We ran r2SCAN, from the Fermi surface on LuB3C (P4/mbm) and found that its ⟨ħω_p⟩ is 5.36 eV.

We ran r²SCAN on the (110) facet of PbBi12O20 (I23) and found that its surface formation energy is 0.6 J/m².

When CaYOs4 (P63mc) is calculated with GGA-PBEsol, the density is 14.12 g/cc, the decomposition energy (negative if stable) is 58 meV atom⁻¹ and the DOS at the Fermi level is 0.97 per eV per atom.

We ran HSE06 with spin-orbit coupling where it matters, at 300 K on ZnGa2SnN4 (I-4) and found that its valence-band DOS effective mass m_d* from HSE06 is 1.95 mₑ.

We ran r²SCAN on the (110) facet of ordered CoFe2Te0.5Se2.5 (Pmm2) and found that its surface formation energy is 0.8 J/m².

When LiHf3N4 (Pm-3m) (spin-orbit: if heavy) is calculated with the Boltzmann equation for a metal (on r2SCAN's electron-phonon coupling, with PBEsol's spin-orbit correction), the intrinsic (phonon-limited) resistivity ρ at 300 K is 17.61 micro-ohm cm, the phonon-limited resistivity at 300 K along the most conductive direction (r2SCAN, with any spin-orbit correction) is 17.61 micro-ohm cm, the maximum-to-minimum directional resistivity ratio from r2SCAN with any spin-orbit coupling correction is 1.00, the electron λ_mfp (300 K, r2SCAN, any SOC correction applied) is 10.3 nm, the τ_Drude (300 K, r2SCAN, SOC-corrected where applicable) is 9.7 fs and the electrical resistivity of a square nanowire 8 nm wide at 300 K (r2SCAN, with any SOC correction) is 27.1 micro-ohm cm.

When W4FeB4 (Amm2) is calculated with r²SCAN, the net magnetic moment μ is 0.0 Bohr magnetons per atom.

When the (11-1) facet of Ba3TeO6 (P21/c) is calculated with r²SCAN, the surface formation energy is 0.7 J/m².